First-principles data

the reaction Ni(iPr-dad)2(g) + 3 Al(CH3)3(g) → NiAl3(s) + 6 CH3CCH(g) + 3/2 C2H2(g) + 4 HCN(g) + 14 H2(g) (iPr-dad: 1,4-diisopropyl-1,4-diazabutadiene) was studied in optB88-vdW//rev-vdW-DF2 (remark: this method missed its lab check, putting depositions too far uphill), where its E_elec(products) − E_elec(reactants) equals 25.05 eV, its thermodynamic driving force as ΔG of reaction at 200 °C, each gas at 1 bar equals 7.70 eV, its thermodynamic driving force as ΔG of reaction at 300 °C, each gas at 1 bar equals 4.78 eV and its thermodynamic driving force as ΔG of reaction at 400 °C, each gas at 1 bar equals 1.85 eV.
Within harmonic transition-state theory on r2SCAN+rVV10//rev-vdW-DF2, the reaction SiClN(C(CH3)(NCH3))(CH3)* → Me-amd* + SiCl* on Si-terminated IrSi(011) (axes b < a < c) (Me-amd: N,N'-dimethylacetamidinate) (remark: the same calculation in rev-vdW-DF2 missed its lab check on barriers) is found to have a log10 k_fwd (s⁻¹) at 200 °C of 0.5, a log10 k_fwd (s⁻¹) at 300 °C of 2.6, a log10 k_fwd (s⁻¹) at 400 °C of 4.0 and a log10 of the reverse rate constant in s⁻¹ at 300 °C, per site at unit coverages of 6.9.
the Si(GeH3)2(OH)-H + CH3CO3H reaction in water (Si-H bond oxidation, SiGe cluster model) (1 M etchant plus 3 more explicit water molecules, one-step oxidation channel, not the lowest channel identified) was studied in LC-ωPBE-D3(BJ)/SMD//B3LYP-D4 (remark: this method missed its lab check), where its free energy of activation ΔG_act (25 °C, max. rise from reactants or any prior minimum) equals 146.9 kJ mol⁻¹.
Within r²SCAN, an O atom (bonded to 1 In, 1 Ga and 1 Zn at 1.86 to 2.17 Å) in amorphous In-Ga-Zn-O (In:Ga:Zn = 2:1:3) (pristine structure from quench run 1) (remark: such values missed their lab check; a learned potential made the glass) is found to have a ¹⁷O QCC (C_Q) of 2.87 MHz and an electric field gradient asymmetry parameter of 0.52.
Within r2SCAN+rVV10, the rutile phase of TiO2 ((110) film at +1% biaxial strain, space group Imma, the ideal rutile cell's axes a ≤ b) (remark: this method missed its lab check; its symmetry isn't settled; r2SCAN+rVV10 missed a lab check of how strain shifts anatase's soft mode; undoped rutile TiO2 comes out much too soft) is found to have a soft TO mode frequency for E ∥ a of 84 cm-1, a soft-mode wavenumber along b of 84 cm-1, a soft-mode frequency (E ∥ c) of 58 cm-1, a soft-mode fraction of the ionic dielectric constant along a of 0.32, a relative contribution of the soft mode to the lattice dielectric constant along b of 0.32 and a relative weight of the soft mode in the phonon part of the permittivity (E ∥ c) of 0.59.
the 8-formula-unit cell of α-PbO2-phase TiO2 containing 1 Sc and 1 P in place of Ti atoms (lowest-energy config. found, stress σ = 0) was studied in LDA (remark: the same calculation in r2SCAN+rVV10 missed its lab check; the α-PbO2-type cell is partly reconstructed; these methods wrongly put other TiO2 phases below rutile; the α-PbO2-type cell's phonons weren't tested), where its relative phase energy E − E(rutile) equals -45.5 meV per formula unit.
Within binary-encounter-Bethe (BEB) theory on Hartree-Fock orbitals with an ωB97M-V threshold, gaseous AlHPh (name: hydrido(phenyl)aluminium) (remark: not checked against measurements) is found to have a total electron-impact ionization cross section Q_ion(8 eV) of 0.207 Å², a total electron-impact ionization cross section Q_ion(10 eV) of 0.822 Å², a total electron-impact ionization cross section Q_ion(12 eV) of 1.95 Å², a total electron-impact ionization cross section Q_ion(15 eV) of 3.89 Å², a total electron-impact ionization cross section Q_ion(20 eV) of 7.39 Å² and a total electron-impact ionization cross section Q_ion(30 eV) of 12.2 Å².
The reaction hexyne → C6H10* (in which its C bonds to the surface's N; hexyne = 3-hexyne) on clean (100) surface of TiN (1.16 nm² surface unit cell) was studied in rev-vdW-DF2//r2SCAN+rVV10 (remark: not checked against measurements), where its energy of the adsorbed products relative to the separated reactants equals -0.67 eV.